formula	system	theory	remark	piezoelectric constant d31 [pm/V]	piezoelectric constant d32 [pm/V]	piezoelectric constant d15 [pm/V]	piezoelectric constant d24 [pm/V]
Al-substituted polar orthorhombic Hf₀.₂₅Zr₀.₇₅O₂ with Al on 6.25% of cation sites and 1.56% of the O sites vacant to compensate it	zero stress, single Zr₂₃Hf₇Al₂O₆₃ SQS, single domain, axis 1 ∥ long axis, axis 3 ∥ P (fluorite reference)	DFT (r2SCAN)	not checked against measurements	-3.9	-3.0	-4.1	14.7